{"formula": "tantalum trialuminide", "sg": "I4/mmm", "case": "D022 lattice held at a constant hydrostatic pressure of 4 GPa and strained in tension along [100], other stresses relaxed, stress and strain counted from the state at pressure", "xc": "r2SCAN meta-GGA", "remark": "past the first instability in r2SCAN", "ΔH at tensile strain ε = 13.8% [meV/atom]": 182.1, "ΔH at tensile strain ε = 14.6% [meV/atom]": 200.6, "ΔH at tensile strain ε = 15% [meV/atom]": 210.3, "ΔH at tensile strain ε = 15.6% [meV/atom]": 223.9, "ΔH at tensile strain ε = 16.2% [meV/atom]": 236.4, "ΔH at tensile strain ε = 17.5% [meV/atom]": 221.9}
{"formula": "isolated Ta adatom on Al(111) under 1.5% biaxial compressive strain", "xc": "r2SCAN+rVV10", "remark": "not checked against measurements", "lowest hopping diffusion barrier [eV]": 0.149}
{"formula": "a Ge dangling bond (backed by three Ge) near the interface of SiO2 on Ge(001)", "case": "0.7 Å into the Ge from interface 1, total charge 0, reaction: Ge• + HCl → Ge-Cl + H", "xc": "RPBE", "remark": "one path at one site in one model; the released atom ends up bonded, not free; an end point may not be fully relaxed; not checked against measurements", "relative energy of the final state (zero: separated neutral dangling bond and HCl gas molecule) [eV]": 0.97}
{"formula": "amorphous In-Ga-Zn oxide (In:Ga:Zn = 3:2:1)", "case": "11 non-hydroxyl O atoms (those within 4 Å of the defect) at interstitial H (charge +1; as a hydroxyl; nearest metals Ga at 2.4 Å, Zn at 2.4 Å, Zn at 2.6 Å, In at 2.6 Å and In at 2.7 Å)", "xc": "r2SCAN meta-GGA", "remark": "not checked against measurements; a learned potential made the glass; without the cell's charged background, about 0.2 eV higher per unit of positive charge", "mean initial-state O 1s core-level shift (CLS) in binding energy vs. the same atoms without the defect [eV]": 0.08}